AM05 predicts that ordered HgSe0.75S0.25 (P-43m) (remark: doubtful: it includes the strain energy of another functional's geometry) has an energy of mixing from HgSe and HgS in the F-43m structure of 3.717 meV/atom.